With DFT-r2SCAN, we obtain for a (10-11)-oriented surface of Fe3Sc2Si (space group P63/mmc) a work function of 3.3 eV.
With DFT-PBEsol, we obtain for a (21-30)-oriented surface of Be2Co3Lu (space group P6/mmm) a work function of 3.9 eV.
With DFT-r2SCAN, we obtain for a (021)-oriented surface of CuRh2Pr2 (space group C2/c) a work function of 3.1 eV.
Calculations on a (10-12)-oriented surface of BiSc2Se (space group P63/mmc) with DFT-r2SCAN yield a work function of 3.0 eV.
Calculations on a (112)-oriented surface of GaNi2Y2 (space group Immm) (spin-paired calculation) with DFT-r2SCAN yield a work function of 3.5 eV.
With r2SCAN+rVV10, we obtain for a (20-1)-oriented surface of Rh2NiSe4 (space group C2/m) a work function of 5.2 eV.
Calculations on the (041) surface of Zr2Be2Tl (space group Cmmm) with DFT-r2SCAN yield a work function of 4.1 eV.
Calculations on the (100) surface of Ni4Zn3Ge (space group I4/mmm) (no spin) with DFT-r2SCAN yield a work function of 4.7 eV.
With DFT-r2SCAN, we obtain for the (111) surface of Cr2SiB2 (space group Cmmm) (no spin) a work function of 4.8 eV.
With DFT-r2SCAN, we obtain for a (0001)-oriented surface of Sn6Mn6Hf (space group P6/mmm) a work function of 4.6 eV.
Calculations on a (20-1)-oriented surface of AlZn5Ni6 (space group P2/m) (spin-paired calculation) with DFT-r2SCAN yield a work function of 4.9 eV.
With DFT-r2SCAN, we obtain for the (30-1) surface of Y5Au2 (space group C2/c) a work function of 3.1 eV.
Calculations on a (001)-oriented surface of Tc2ThSi2 (space group I4/mmm) with DFT-r2SCAN yield a work function of 2.8 eV.
Calculations on the (101) surface of SmIrSb (space group Pnma) with r2SCAN+rVV10 yield a work function of 3.2 eV.
Calculations on a (301)-oriented surface of IrTa8 (space group I4/mmm) with r2SCAN+rVV10 yield a work function of 4.8 eV.
With DFT-PBEsol, we obtain for the (103) surface of ScV2Al4 (space group I4/mmm) a work function of 4.0 eV.
With DFT-r2SCAN, we obtain for a (0001)-oriented surface of Sc3N2 (space group R-3m) a work function of 3.7 eV.
Calculations on a (103)-oriented surface of Pt6Si5 (space group P21/m) with DFT-r2SCAN yield a work function of 4.8 eV.
With DFT-r2SCAN, we obtain for the (0001) surface of KIr2O6 (space group P-31m) a work function of 3.8 eV.
With DFT-r2SCAN, we obtain for a (121)-oriented surface of Tl3Th2 (space group P4/m) a work function of 3.6 eV.
With DFT-r2SCAN, we obtain for a (211)-oriented surface of A15 PtV3 a work function of 4.1 eV.
With DFT-r2SCAN, we obtain for a (110)-oriented surface of IrRh8 (space group I4/mmm) a work function of 5.1 eV.
In the lab, Cr3Si (phase not stated) shows a work function of 3.23 eV (1400 K, thermionic emission). Calculations on a (100)-oriented surface of A15 Cr3Si with DFT-r2SCAN yield a work function of 4.1 eV.
Calculations on a (112)-oriented surface of Sn4PtCo (space group P4/mmm) (spin-paired calculation) with DFT-r2SCAN yield a work function of 4.6 eV.